First-principles data

r²SCAN on HSE06 geometries predicts that Nb on Zr's site next to Sr on Zr's site in monoclinic ZrO2 (P21/c) (charge -2, spin 1/2, about C1 symmetry, nucleus: Zr with 7 O at 1.99 to 2.31 Å, 3.92 Å from the atom with the most spin) (remark: hardly checked against measurements for such a metal; the isotropic part is numerically unsure by about 3 MHz; the isotropic part lacks core polarization; in a test radical the isotropic part was over 25% off the all-electron value) has an isotropic ⁹¹Zr hyperfine coupling a of 4.57 MHz.